First-principles data

r²SCAN run on Ca₅Ga₆O₁₄ (space group #36) finished: compression modulus = 106 GPa
r²SCAN run on K₄W₄O₁₃ (space group #63) finished: compression modulus = 119 GPa
GGA-PBEsol run on NbMoN₃ (space group #63) finished: compression modulus = 301 GPa
r²SCAN run on C15 SrAl₂ finished: compression modulus = 52 GPa